Calculated properties

Compound	Case	Theory	Remark	Result
aqueous oxidation of the Si-C bond of Si(OH)3-CH2SiH3 (a cluster model of SiC or SiCO) by H2O2 with F⁻	extra explicit H2O: 3, etchant: 1 M and preassociated, oxidation: multistep	ωB97M-V/SMD//B3LYP-D4	this method missed its lab check; in ωB97M-V/SMD it lies below a neighboring minimum, so is no barrier from that side	ΔG_TS1 referenced to the separate reactants (Si–O bond making and H transfer, T = 25 °C) 64.6 kJ mol⁻¹
reaction Co(Me-amd)2(g) + Al(CH3)3(g) → CoAl(s) + 2 CH3CN(g) + 5/2 C2H4(g) + 2 HCN(g) + 9/2 H2(g)	Me-amd: N,N'-dimethylacetamidinate	ωB97M(2) with measured sublimation enthalpies and rev-vdW-DF2's formation energy of the solid	the same calculation in ωB97M-V missed its lab check	reaction enthalpy at 298 K 3.92 eV